Relaxed structures from a DFT study of these cases:
- an O vacancy with added Se near the interface of amorphous Al2O3 on amorphous InGaZnO4
- an O vacancy near the interface of amorphous Al2O3 on amorphous InGaZnO4

They can include metastable forms and reference structures, such as a clean host or a free molecule. Learned potentials proposed many of the starting structures, and made any amorphous part.

A periodic cell (Al52Ga20In20O157SeZn20, charge +4), relaxed in r2SCAN:
270
Lattice="11 0 0 0 11 0 0 0 25.6374" pbc="T T T"
Ga 8.277 3.711 0.299
O 7.528 9.472 0.291
O 0.252 9.92 0.254
O 5.529 7.137 0.39
In 2.57 3.92 0.47
Zn 6.946 0.269 0.726
Zn 3.578 0.509 0.677
Ga 5.675 5.305 0.995
O 8.898 5.312 1.046
In 3.513 7.471 1.126
In 9.387 9.099 1.052
O 5.93 3.283 1.152
In 10.894 6.137 1.161
O 1.358 7.717 1.173
O 3.828 5.332 1.386
O 9.103 2.641 1.603
Zn 10.992 2.907 1.643
O 3.167 2.188 1.669
O 3.265 9.884 1.713
O 0.449 0.983 1.756
Zn 1.4 9.647 1.859
O 0.88 4.505 2.193
O 5.754 0.321 2.391
O 8.707 10.67 2.408
Ga 5.674 2.162 2.522
O 9.564 7.545 2.532
O 6.356 5.68 2.784
Zn 8.379 5.824 2.884
Ga 10.285 0.369 3.014
O 4.282 7.744 3.09
Ga 2.811 2.055 3.445
Zn 8.781 2.944 3.46
O 0.265 9.756 3.474
In 4.188 9.938 3.569
O 7.07 2.182 3.773
Zn 4.897 4.8 3.821
O 0.968 6.764 3.754
O 4.545 2.778 3.885
Ga 1.253 4.927 3.967
Ga 10.62 8 3.983
In 7.297 10.977 4.075
O 9.322 4.604 4.217
Zn 2.806 7.169 4.216
O 1.605 3.061 4.34
In 6.018 7.401 4.283
O 2.87 0.496 4.449
O 10.031 1.512 4.439
O 3.144 5.255 4.545
O 5.933 9.477 4.562
O 7.895 6.967 5.015
Zn 1.418 10.175 4.997
O 2.841 8.889 5.087
Ga 5.812 2.562 5.386
O 6.159 4.389 5.431
O 8.648 10.056 5.428
Zn 0.087 2.936 5.582
O 10.61 8.176 5.8
O 6.703 1.062 5.944
O 0.779 4.905 5.917
In 8.278 5.058 5.926
O 5.024 6.921 6.102
In 2.749 4.072 6.291
In 9.659 0.561 6.371
Zn 2.854 0.953 6.566
O 4.234 2.446 6.551
In 8.611 8.268 6.587
Zn 0.249 6.553 6.73
O 0.665 10.766 6.684
In 3.745 8.307 6.875
O 9.741 2.628 7.013
O 1.557 2.462 7.069
Zn 5.661 5.426 7.195
O 4.156 10.47 7.186
O 9.351 6.338 7.397
In 6.342 10.852 7.54
O 1.681 7.7 7.622
O 7.381 4.428 7.746
O 7.021 8.892 7.833
Ga 0.72 9.293 7.795
O 3.939 4.631 7.942
O 8.421 0.442 8.102
Ga 4.374 2.604 8.452
In 8.041 2.559 8.465
In 0.227 3.027 8.614
O 10.061 9.074 8.645
O 6.051 1.796 8.668
Zn 8.48 5.515 9.002
O 4.072 8.405 8.959
Ga 3.771 10.337 9.042
O 3.264 1.193 9.138
O 5.843 6.141 9.217
O 1.855 9.851 9.253
O 9.416 3.81 9.58
In 6.148 8.158 9.558
Ga 4.292 5.279 9.692
Zn 2.225 7.831 9.707
O 10.796 1.332 9.863
O 5.524 10.344 9.905
In 9.32 10.848 9.893
O 1.571 3.867 9.957
Zn 1.53 0.55 10.072
Ga 9.99 7.91 10.139
O 4.384 3.45 10.159
O 8.335 7.05 10.242
O 0.527 6.99 10.401
Zn 6.151 1.242 10.562
O 8.08 1.448 10.616
O 3.266 6.425 10.729
Ga 2.827 2.918 11.035
O 9.78 9.375 11.318
In 9.561 2.652 11.452
In 1.194 5.339 11.505
O 2.163 1.35 11.696
O 3.201 9.127 11.785
Zn 4.766 10.256 11.879
Zn 7.697 6.598 12.043
Ga 4.239 7.398 12.046
O 5.793 8.501 12.143
Se 6.098 4.191 12.236
O 5.763 5.947 12.18
O 5.3 1.048 12.268
O 10.709 4.061 12.317
O 2.892 4.214 12.305
O 7.908 4.509 12.456
O 10.206 1.184 12.886
Ga 9.853 8.972 13.127
Ga 1.056 1.211 13.157
O 8.262 7.917 13.316
O 0.572 8.184 13.41
Ga 2.265 9.072 13.381
O 3.331 7.171 13.591
Zn 3.311 5.109 13.827
O 1.073 5.532 13.762
Ga 6.146 1.172 13.87
Ga 6.641 8.663 13.919
O 7.664 2.237 13.999
O 1.562 10.702 14.005
Al 0.183 4.037 14.059
Al 8.002 3.981 14.201
O 1.152 2.603 14.303
O 6.455 10.41 14.443
O 9.605 9.965 14.606
Al 0.716 6.954 14.712
In 9.381 1.062 14.881
O 9.606 3.883 14.85
O 7.449 5.485 15.009
O 3.147 9.178 15.088
O 5.759 7.638 15.294
O 5.375 1.487 15.542
O 4.133 5.702 15.481
O 10.195 7.213 15.522
Al 3.68 7.516 15.483
Al 2.034 10.395 15.785
O 3.082 3.486 15.866
Al 5.849 5.742 15.861
O 1.995 6.804 15.876
Al 1.446 2.526 16.124
Al 8.644 6.502 16.054
Al 9.866 8.979 16.071
O 0.709 4.292 16.204
O 2.298 1.013 16.347
Al 2.405 5.088 16.331
Al 6.287 0.151 16.362
O 8.083 0.279 16.373
O 10.619 1.916 16.438
O 8.221 8.253 16.381
O 0.514 9.604 16.438
Al 4.584 2.793 16.498
Al 9.947 3.641 16.72
O 5.828 4.085 16.666
O 5.527 9.698 16.936
Al 6.555 8.219 17.006
O 8.222 2.886 17.112
O 9.005 5.189 17.176
O 6.728 6.36 17.354
O 3.991 7.616 17.413
Al 7.356 4.346 17.568
O 2.746 10.117 17.673
Al 8.091 1.303 17.812
O 4.194 2.059 18.027
Al 4.197 9.262 17.989
O 1.548 2.588 18.13
O 2.584 5.212 18.057
O 6.432 0.856 18.173
Al 2.639 1.052 18.227
Al 1.015 9.543 18.175
O 10.331 3.504 18.562
Al 2.833 6.867 18.575
O 10.243 9.079 18.642
O 1.44 7.916 18.691
Al 10.938 1.807 18.762
Al 1.18 4.294 18.774
O 6.764 8.419 18.772
O 0.907 0.214 18.864
O 9.363 0.864 18.904
O 0.142 5.729 18.955
Al 7.242 6.728 19.19
O 7.519 4.691 19.297
Al 9.482 5.031 19.284
Al 5.163 1.476 19.432
O 8.968 6.807 19.381
Al 10.717 7.413 19.353
O 4.559 9.302 19.72
Al 9.478 10.274 19.701
O 3.43 0.74 19.917
Al 6.336 9.669 20.014
O 3.533 6.695 20.192
O 6.013 2.784 20.439
O 6.022 6.306 20.395
O 0.463 1.906 20.524
O 1.873 4.219 20.459
O 8.009 9.975 20.503
O 5.878 0.341 20.691
Al 0.929 0.182 20.772
Al 6.196 4.551 20.78
O 1.917 9.685 20.803
O 9.787 4.688 21.005
Al 3.622 10.235 20.988
O 0.076 7.433 21.091
Al 2.948 5.402 21.213
Al 4.939 7.462 21.244
O 10.378 10.422 21.166
Al 1.292 2.972 21.574
O 6.237 8.715 21.603
Al 6.684 1.632 21.745
O 4.407 4.498 21.701
Al 1.613 8.144 21.825
Al 0.059 5.753 21.897
O 3.555 8.466 22.059
O 8.299 2.346 22.248
Al 7.672 9.595 22.2
O 7.19 4.824 22.304
O 1.836 6.288 22.263
Al 8.872 4.183 22.44
O 2.685 2.414 22.547
O 1.036 0.413 22.573
O 0.456 3.984 22.704
O 3.941 10.972 22.696
Al 4.173 3.25 22.907
Al 10.618 10.232 22.936
O 7.091 0.107 23.018
O 5.615 2.235 23.11
O 5.071 6.712 23.065
O 9.1 9.062 23.083
O 9.768 5.898 23.166
Al 2.512 0.806 23.318
O 0.771 8.847 23.327
Al 6.516 5.823 23.605
Al 4.117 8.099 23.682
Al 5.412 10.971 23.717
Al 9.26 7.428 23.811
Al 8.698 1.687 23.861
O 10.025 0.546 24.22
O 9.322 3.51 24.239
O 7.526 7.194 24.173
O 5.355 9.249 24.278
Al 0.09 3.947 24.382
O 4.089 3.474 24.667
O 2.827 8.049 24.827
O 2.178 0.497 24.982
Al 5.741 2.675 25.007
O 6.58 4.645 24.981
Al 1.026 8.387 25.049
O 7.507 1.974 25.18
O 0.997 5.169 25.246
Al 6.531 8.278 25.18
O 5.225 0.848 25.276
O 10.245 7.652 25.275
O 0.658 2.594 25.374
Al 0.471 0.753 25.507

A periodic cell (Al52Ga20In20O157SeZn20, charge +4), relaxed in r2SCAN:
270
Lattice="11 0 0 0 11 0 0 0 25.6374" pbc="T T T"
O 0.257 9.901 0.242
Ga 8.304 3.672 0.292
O 7.525 9.431 0.297
O 5.505 7.108 0.372
In 2.582 3.909 0.458
Zn 6.978 0.245 0.717
Zn 3.594 0.504 0.663
Ga 5.701 5.286 0.963
O 8.892 5.292 1.016
In 9.393 9.07 1.049
O 5.962 3.268 1.136
In 10.889 6.111 1.142
In 3.491 7.421 1.142
O 1.349 7.698 1.187
O 3.861 5.276 1.451
O 3.175 2.184 1.647
O 9.146 2.627 1.605
O 0.464 0.965 1.743
Zn 0.04 2.901 1.659
O 3.269 9.882 1.695
Zn 1.407 9.646 1.842
O 0.892 4.529 2.199
O 5.774 0.306 2.385
O 8.694 10.661 2.37
Ga 5.692 2.147 2.498
O 9.599 7.51 2.536
O 6.367 5.683 2.75
Zn 8.381 5.808 2.852
Ga 10.271 0.359 2.978
O 4.242 7.719 3.089
Ga 2.811 2.072 3.42
Zn 8.82 2.935 3.461
O 0.265 9.746 3.451
In 4.18 9.919 3.541
Zn 4.824 4.789 3.682
O 7.086 2.197 3.759
O 4.555 2.769 3.848
O 1.039 6.753 3.858
Ga 1.269 4.902 3.995
Ga 10.671 7.978 3.974
In 7.278 10.962 4.058
O 9.345 4.622 4.184
In 5.996 7.384 4.239
O 1.527 3.013 4.267
O 2.888 0.512 4.426
O 10.012 1.485 4.411
Zn 2.891 7.125 4.383
O 3.136 5.156 4.588
O 5.906 9.461 4.562
O 7.84 6.963 5.026
Zn 1.412 10.196 4.963
O 2.858 8.947 5.1
Ga 5.852 2.595 5.331
O 6.135 4.437 5.363
O 8.64 10.016 5.357
Zn 0.17 2.86 5.611
O 10.605 8.172 5.793
O 6.675 1.059 5.92
In 8.3 5.063 5.888
O 4.785 6.909 5.945
O 0.832 4.863 5.994
In 9.643 0.502 6.314
Zn 2.934 0.993 6.426
In 2.799 4.128 6.444
O 4.298 2.503 6.527
In 8.599 8.257 6.559
O 0.636 10.761 6.639
Zn 0.246 6.544 6.712
In 3.788 8.426 6.884
O 9.862 2.509 7.016
Zn 5.607 5.41 7.005
O 1.687 2.407 7.081
O 4.106 10.634 7.325
O 9.35 6.336 7.358
O 7.472 4.298 7.638
O 1.704 7.727 7.582
In 6.319 10.916 7.571
O 7.015 8.962 7.768
Ga 0.727 9.304 7.75
O 8.416 0.416 8.063
O 4.059 4.469 8.256
In 8.109 2.514 8.445
Ga 4.508 2.654 8.405
In 0.282 2.804 8.624
O 10.093 9.045 8.629
O 6.116 1.839 8.71
O 5.99 6.259 8.658
Zn 8.447 5.472 8.929
O 4.072 8.435 8.948
O 1.899 9.941 9.184
Ga 3.768 10.378 9.174
In 6.19 8.167 9.479
O 3.577 1.54 9.592
O 9.467 3.706 9.555
Zn 2.269 7.687 9.578
Ga 4.758 5.555 9.848
O 10.764 1.167 9.924
O 1.626 3.658 9.924
O 5.522 10.364 9.913
In 9.216 10.732 9.858
Ga 10.056 7.828 10.104
O 8.426 6.984 10.192
O 0.585 6.896 10.296
Zn 1.238 0.069 10.5
Zn 6.126 1.2 10.62
O 8.06 1.328 10.652
O 5.445 3.979 10.673
O 3.246 6.349 10.691
Ga 2.783 2.598 10.966
O 5.737 6.868 11.119
In 1.333 5.22 11.338
O 9.903 9.33 11.285
In 9.599 2.527 11.397
O 3.017 9.218 11.711
O 2.055 1.131 11.802
Zn 7.541 6.635 11.948
Ga 4.233 7.619 11.975
Zn 4.491 10.45 12.101
O 3.029 3.954 12.177
O 10.702 4.047 12.177
O 5.208 1.157 12.318
Se 5.622 4.186 12.418
O 7.451 4.664 12.464
O 5.464 8.909 12.635
O 10.168 1.19 12.944
Ga 9.786 8.899 13.1
O 8.13 7.97 13.232
Ga 0.992 1.16 13.296
O 0.517 8.106 13.368
Ga 2.19 9.012 13.388
O 3.313 7.182 13.496
Zn 3.271 5.159 13.649
O 1.156 5.452 13.668
Ga 6.132 1.3 13.886
Al 0.16 4.01 13.894
O 7.686 2.325 14.009
Ga 6.608 8.81 14.038
Al 8.008 4.072 14.115
O 1.465 10.619 14.068
O 1.173 2.649 14.28
Al 0.692 6.861 14.645
O 9.583 9.928 14.568
O 6.585 10.585 14.555
O 9.629 4.059 14.757
In 9.283 1.022 14.901
O 7.396 5.48 15.041
O 3.124 9.162 15.07
O 4.128 5.692 15.391
O 10.168 7.172 15.449
Al 3.681 7.509 15.44
O 5.745 7.667 15.363
O 5.393 1.56 15.579
O 1.985 6.784 15.798
Al 2.005 10.357 15.818
O 3.07 3.47 15.882
Al 5.812 5.77 15.913
Al 8.626 6.484 16.041
Al 9.865 8.948 16.02
Al 1.423 2.54 16.122
O 2.241 0.998 16.338
O 10.585 1.962 16.324
O 0.719 4.307 16.299
Al 2.421 5.086 16.291
Al 6.319 0.199 16.378
O 8.228 8.242 16.374
O 8.135 0.25 16.479
Al 4.566 2.819 16.542
O 0.479 9.572 16.468
Al 9.949 3.666 16.685
O 5.777 4.128 16.743
Al 6.564 8.239 17.026
O 5.543 9.739 16.961
O 8.215 2.899 17.071
O 9.003 5.196 17.176
O 6.735 6.373 17.384
O 3.974 7.623 17.39
Al 7.353 4.352 17.565
O 2.724 10.108 17.67
Al 8.107 1.346 17.854
O 4.158 2.042 18.043
O 2.606 5.226 18.025
Al 4.192 9.269 17.975
O 1.52 2.567 18.14
O 6.436 0.921 18.187
Al 2.609 1.04 18.228
Al 0.987 9.531 18.205
O 10.308 3.494 18.552
Al 2.836 6.872 18.566
Al 1.178 4.308 18.702
O 1.434 7.902 18.693
O 10.244 9.075 18.708
Al 10.937 1.827 18.837
O 6.78 8.43 18.786
O 0.892 0.211 18.885
O 9.366 0.897 18.956
O 0.136 5.725 18.952
Al 7.247 6.732 19.196
O 7.524 4.67 19.301
Al 9.482 5.017 19.288
Al 5.146 1.476 19.438
O 8.967 6.791 19.405
Al 10.71 7.404 19.37
O 4.556 9.298 19.711
Al 9.476 10.289 19.726
O 3.404 0.726 19.93
Al 6.331 9.67 20.023
O 3.543 6.698 20.179
O 6.001 2.778 20.445
O 1.881 4.218 20.415
O 6.029 6.302 20.397
O 8.001 9.994 20.518
O 0.468 1.896 20.57
O 5.86 0.336 20.694
Al 0.937 0.167 20.793
Al 6.205 4.544 20.764
O 1.912 9.661 20.801
O 9.801 4.664 21.008
Al 3.617 10.22 20.987
O 0.073 7.415 21.105
Al 2.953 5.396 21.181
Al 4.942 7.454 21.244
O 10.374 10.428 21.192
Al 1.326 2.99 21.557
O 6.236 8.711 21.607
Al 6.678 1.624 21.741
O 4.408 4.497 21.69
Al 1.616 8.124 21.824
Al 0.069 5.736 21.897
O 3.556 8.456 22.066
O 8.298 2.33 22.239
O 1.852 6.275 22.248
Al 7.675 9.586 22.205
O 7.197 4.811 22.29
Al 8.873 4.164 22.432
O 2.7 2.406 22.541
O 1.058 0.374 22.592
O 0.497 3.991 22.7
O 3.951 10.961 22.698
Al 4.183 3.254 22.9
Al 10.628 10.21 22.949
O 7.091 0.096 23.026
O 5.625 2.243 23.111
O 5.075 6.699 23.061
O 9.1 9.045 23.091
O 9.776 5.876 23.17
Al 2.528 0.801 23.317
O 0.773 8.817 23.332
Al 6.52 5.807 23.587
Al 4.111 8.073 23.687
Al 5.416 10.943 23.721
Al 8.708 1.665 23.845
Al 9.261 7.408 23.806
O 10.033 0.531 24.22
O 9.341 3.486 24.222
O 7.527 7.173 24.171
O 5.348 9.227 24.285
Al 0.106 3.935 24.369
O 4.099 3.476 24.664
O 2.824 8.005 24.839
O 2.19 0.493 24.982
Al 5.759 2.667 24.99
O 6.582 4.625 24.956
Al 1.028 8.361 25.051
O 7.529 1.958 25.177
O 1.015 5.159 25.238
Al 6.523 8.249 25.175
O 5.245 0.838 25.273
O 10.245 7.629 25.274
O 0.671 2.587 25.372
Al 0.48 0.743 25.497

A periodic cell (Al52Ga20In20O157SeZn20, charge +4), relaxed in r2SCAN:
270
Lattice="11 0 0 0 11 0 0 0 25.6374" pbc="T T T"
O 7.556 9.5 0.232
Ga 8.305 3.753 0.3
O 0.262 9.935 0.261
In 2.591 3.959 0.504
O 5.672 7.204 0.645
Zn 6.988 0.284 0.729
Zn 3.569 0.522 0.68
Ga 5.706 5.322 1.048
In 9.39 9.105 1.029
O 8.976 5.325 1.091
In 3.568 7.51 1.112
O 5.866 3.266 1.168
In 10.937 6.161 1.152
O 1.388 7.733 1.176
O 3.855 5.372 1.406
O 9.097 2.659 1.604
Zn 10.988 2.932 1.633
O 3.147 2.191 1.681
O 3.267 9.898 1.724
O 0.437 1.004 1.762
Zn 1.402 9.648 1.865
O 0.919 4.509 2.187
O 5.757 0.304 2.4
O 8.696 10.682 2.394
Ga 5.648 2.145 2.53
O 9.562 7.579 2.537
O 6.384 5.628 2.851
Zn 8.412 5.845 2.905
Ga 10.272 0.381 3.007
O 4.263 7.753 3.119
Ga 2.788 2.049 3.448
Zn 8.754 2.953 3.453
O 0.26 9.772 3.477
In 4.187 9.935 3.58
O 7.052 2.183 3.775
Zn 4.883 4.785 3.835
O 0.942 6.761 3.765
O 4.525 2.766 3.902
Ga 1.249 4.926 3.97
Ga 10.613 8.023 3.986
In 7.289 10.968 4.062
O 9.343 4.582 4.247
Zn 2.781 7.172 4.207
In 6.011 7.39 4.274
O 10.009 1.514 4.44
O 1.592 3.058 4.356
O 2.86 0.493 4.458
O 3.133 5.255 4.556
O 5.928 9.47 4.588
O 7.896 6.956 5.005
Zn 1.404 10.186 5.001
O 2.815 8.887 5.102
Ga 5.803 2.548 5.388
O 8.642 10.049 5.419
O 6.145 4.373 5.461
Zn 0.043 2.959 5.564
O 10.61 8.184 5.812
O 6.717 1.061 5.941
O 0.775 4.899 5.93
In 8.261 5.048 5.929
O 5.022 6.913 6.108
In 2.737 4.04 6.278
In 9.637 0.565 6.363
Zn 2.849 0.949 6.549
O 4.229 2.425 6.557
In 8.599 8.259 6.569
Zn 0.236 6.545 6.724
O 0.638 10.767 6.687
In 3.737 8.297 6.87
O 9.728 2.628 7.019
O 1.548 2.444 7.075
Zn 5.647 5.411 7.196
O 4.147 10.467 7.186
O 9.343 6.338 7.395
In 6.331 10.842 7.513
O 1.662 7.689 7.632
O 7.381 4.433 7.762
O 7.017 8.889 7.815
Ga 0.696 9.284 7.778
O 3.921 4.573 7.959
O 8.403 0.443 8.104
Ga 4.363 2.614 8.467
In 8.033 2.562 8.465
In 0.222 3.024 8.606
O 6.04 1.806 8.654
O 10.053 9.074 8.666
Zn 8.498 5.509 9.002
O 4.053 8.399 8.96
Ga 3.755 10.33 9.032
O 3.277 1.199 9.17
O 5.795 6.142 9.181
O 1.843 9.852 9.237
In 6.145 8.143 9.527
O 9.417 3.8 9.591
Ga 4.253 5.286 9.678
Zn 2.184 7.814 9.679
O 10.78 1.329 9.868
O 5.522 10.32 9.889
In 9.312 10.835 9.884
O 1.553 3.873 9.962
Zn 1.522 0.55 10.054
O 4.38 3.476 10.225
O 8.307 7.057 10.229
Ga 9.967 7.918 10.163
O 0.494 6.985 10.425
Zn 6.151 1.19 10.505
O 8.068 1.422 10.635
O 3.22 6.412 10.716
Ga 2.799 2.925 11.05
O 9.763 9.383 11.345
In 9.576 2.609 11.445
In 1.122 5.323 11.534
O 2.128 1.351 11.686
O 3.186 9.12 11.764
Zn 4.759 10.234 11.847
Se 6.231 4.14 11.92
Zn 7.692 6.588 12.03
Ga 4.203 7.401 11.985
O 5.75 5.861 12.1
O 5.781 8.453 12.098
O 5.236 1.053 12.185
O 10.703 3.988 12.359
O 2.781 4.189 12.351
O 7.968 4.539 12.44
O 10.173 1.125 12.905
Ga 1.026 1.207 13.142
Ga 9.838 9.018 13.166
O 8.269 7.912 13.304
O 0.551 8.215 13.448
Ga 2.247 9.074 13.356
O 3.345 7.154 13.556
Ga 6.122 1.277 13.729
Zn 3.441 5.119 13.741
O 0.966 5.567 13.75
Ga 6.631 8.611 13.853
O 7.654 2.258 13.974
O 1.582 10.709 13.978
Al 0.178 4.032 14.113
Al 8.018 4 14.162
O 1.125 2.571 14.311
O 6.436 10.413 14.262
Al 0.695 6.968 14.732
O 9.572 9.957 14.689
In 9.366 1.061 14.909
O 9.579 3.813 14.887
O 7.454 5.492 14.982
O 3.177 9.18 15.041
O 5.762 7.644 15.255
O 5.368 1.46 15.442
O 4.164 5.686 15.433
Al 3.703 7.512 15.429
O 10.21 7.2 15.615
Al 2.068 10.405 15.737
O 3.106 3.462 15.837
O 2.023 6.796 15.845
Al 5.871 5.739 15.854
Al 6.262 0.001 15.989
Al 1.453 2.516 16.108
O 0.708 4.275 16.141
Al 8.632 6.491 16.081
Al 9.887 8.964 16.169
O 2.332 1.017 16.314
Al 2.413 5.062 16.259
O 7.948 0.309 16.363
Al 4.611 2.769 16.441
O 8.212 8.25 16.367
O 0.564 9.612 16.386
O 10.616 1.891 16.465
O 5.845 4.073 16.638
Al 9.908 3.587 16.746
O 5.537 9.709 16.865
Al 6.566 8.222 16.999
O 8.958 5.131 17.175
O 8.154 2.803 17.266
O 6.72 6.382 17.344
O 4.002 7.636 17.356
Al 7.328 4.302 17.624
O 2.783 10.141 17.645
Al 7.982 1.186 17.898
Al 4.219 9.277 17.945
O 4.332 1.98 17.963
O 2.574 5.202 17.984
O 1.586 2.592 18.089
Al 1.034 9.578 18.111
Al 2.68 1.064 18.182
Al 2.776 6.876 18.444
O 10.206 9.094 18.511
O 6.499 0.533 18.615
O 10.362 3.505 18.553
O 1.419 7.957 18.623
Al 10.956 1.792 18.73
O 0.946 0.208 18.84
O 9.403 0.826 18.837
Al 1.189 4.298 18.752
O 6.787 8.478 18.757
O 0.146 5.745 18.89
Al 7.246 6.767 19.204
O 7.495 4.748 19.326
Al 9.49 5.048 19.265
O 8.982 6.834 19.342
Al 10.733 7.43 19.304
Al 5.151 1.51 19.507
O 4.587 9.323 19.689
Al 9.516 10.275 19.682
O 3.4 0.856 19.891
Al 6.411 9.94 19.854
O 3.492 6.745 20.041
O 1.893 4.255 20.428
O 5.976 6.376 20.376
O 0.511 1.912 20.485
O 6.032 2.799 20.467
O 8.029 10.178 20.532
Al 1.016 0.189 20.756
Al 6.168 4.613 20.826
Al 4.886 7.746 20.836
O 5.626 0.347 20.892
O 2.098 9.757 20.863
O 9.805 4.715 20.978
O 0.142 7.468 21.028
Al 3.79 10.449 21.001
Al 2.978 5.477 21.149
O 10.495 10.34 21.095
Al 1.322 2.995 21.549
O 6.253 8.774 21.49
O 4.411 4.558 21.669
Al 6.638 1.661 21.845
Al 1.69 8.182 21.81
Al 0.091 5.787 21.871
O 3.641 8.303 22.052
O 1.857 6.303 22.229
Al 7.632 9.629 22.177
O 8.296 2.351 22.268
O 7.215 4.861 22.316
Al 8.897 4.2 22.424
O 2.717 2.453 22.543
O 1.026 0.473 22.56
O 0.459 3.992 22.678
O 3.908 10.959 22.786
Al 4.168 3.361 22.948
Al 10.636 10.246 22.899
O 7.029 0.118 23.04
O 9.098 9.09 23.022
O 9.803 5.94 23.128
O 5.631 2.387 23.151
Al 2.496 0.85 23.34
O 0.797 8.871 23.304
O 5.044 6.476 23.571
Al 6.595 5.784 23.705
Al 4.156 7.942 23.679
Al 9.292 7.467 23.785
Al 5.386 10.861 23.779
Al 8.721 1.721 23.888
O 10.027 0.549 24.209
O 9.338 3.543 24.232
O 7.591 7.187 24.212
O 5.368 9.155 24.274
Al 0.117 3.959 24.366
O 4.083 3.497 24.712
O 2.847 8.078 24.824
O 2.162 0.524 24.996
Al 5.737 2.66 25.032
Al 1.057 8.414 25.038
O 6.705 4.633 25.092
O 7.52 1.972 25.199
O 1.023 5.178 25.235
Al 6.556 8.239 25.209
O 5.224 0.829 25.278
O 10.283 7.675 25.25
O 0.637 2.603 25.372
Al 0.459 0.767 25.514
